Simulation summary

trigonal BaNpNbO6 (P-31c) | r2SCAN meta-GGA | electron DOS effective mass: 10 m0 | effective density of states for electrons at T = 300 K: 8e+20 cm^-3 | gap to the next-higher conduction band in the same spin channel: 0.00 eV | energy distance to the bottom of the conduction band of opposite spin: 0.61 eV | effective hole mass: 7.8 m0 | hole density-of-states effective mass: 4.4 m0
monoclinic CrNbSe5 (P2_1/m) | r2SCAN+rVV10 (remark: metallic, and in good metals electrons carry most of the heat) | bulk-to-shear modulus ratio: 1.71 | speed of longitudinal sound waves: 3.56 km/s | transverse sound velocity: 2.04 km/s | average sound speed v_avg: 2.27 km/s | θD: 242 K | minimal lattice thermal conductivity (k_min): 0.55 W m⁻¹ K⁻¹
Ni9Pt2Sb (P4/mmm) | r2SCAN meta-GGA | Fermi-level DOS projected onto Ni 3d orbitals (per eV per Ni atom): 1.27 | Fermi-level DOS projected onto Pt 5d orbitals (per eV per Pt atom): 0.49 | Fermi-level DOS projected onto Sb 5s orbitals (per eV per Sb atom): 0.053 | Fermi-level DOS projected onto Sb 5p orbitals (per eV per Sb atom): 0.27
trigonal LaAl2C2 (P-3m1) | r2SCAN meta-GGA | stiffness coefficient c11: 280 GPa | stiffness coefficient c12: 55.3 GPa | stiffness coefficient c13: 80.3 GPa | stiffness coefficient c33: 285 GPa | stiffness coefficient c44: 133 GPa | stiffness coefficient c14: -5.5 GPa
SrYPt4 (F-43m) | r2SCAN meta-GGA | L*: 80 | a*: 1 | CIELAB b* (+ yellow, − blue): 0.00 | CIELAB chroma C*: 1
trigonal Mo3Fe8Ru (P3m1), 99Ru Mössbauer effect | r2SCAN meta-GGA | chemical isomer shift of Ru relative to ruthenium metal: -0.19 mm/s | eQV_zz(Ru): 0.04 mm/s | principal component of the electric field gradient at the ruthenium site: 0.54 ×10²¹ V/m² | electric field gradient asymmetry η at the ruthenium nucleus: 0.00
hexagonal Ti3MnPd2Al3 (P-62m) | r2SCAN meta-GGA | ε″ (interband, 0.5 eV): 38 | ε″ (interband, 0.75 eV): 32 | ε″ (interband, 1 eV): 30 | ε″ (interband, 1.25 eV): 32 | ε″ (interband, 1.5 eV): 28 | ε″ (interband, 2 eV): 27
Ra2Ca(BO3)2 (C2/m) | HSE06 hybrid DFT | calculated Eg^dir: 5.81 eV | calculated band gap in the presence of spin-orbit coupling: 5.80 eV | calculated lowest direct bandgap including spin-orbit interaction: 5.82 eV
Ce3Pa2PuN6 (C2/m) | r2SCAN meta-GGA | average Bader volume of Ce: 19.2 Å³ | average Bader volume of Pa: 17.4 Å³ | average Bader volume of Pu: 18.4 Å³ | average Bader volume of N: 13.2 Å³
CsBH4 (P42/nmc) | r2SCAN meta-GGA | hole effective mass mh* in the (001) plane: 3.2 m0 | hole effective mass along the c axis: 5.2 m0
La2YInC (P4/mmm) | r2SCAN meta-GGA | In 5p electron count per atom (filled states): 2.5 | In 5p-band center vs. EF (occupied states): -0.94 eV | C 2p electron count per atom (filled states): 3.2 | C 2p-band center vs. EF (occupied states): -1.73 eV
rhombohedral GaGeS (R-3m) | r2SCAN+rVV10 | E_f: -0.47 eV per atom